{"formula": "Ca₂IrInN", "sg": "P4/mmm", "xc": "r²SCAN", "average volume of calcium atoms by Bader partitioning [Å3]": 13.4, "average volume of iridium atoms by Bader partitioning [Å3]": 27.1, "average volume of indium atoms by Bader partitioning [Å3]": 33.5, "average volume of nitrogen atoms by Bader partitioning [Å3]": 12.3}
{"formula": "AgCr₂Se₄", "sg": "Fd-3m", "xc": "r²SCAN", "modulus of elasticity in shear [GPa]": 15.7, "Young's modulus [GPa]": 43.8, "lateral contraction ratio ν": 0.40, "calculated density [g/cm³]": 5.77, "bulk modulus B [GPa]": 71.8, "A^U": 0.27}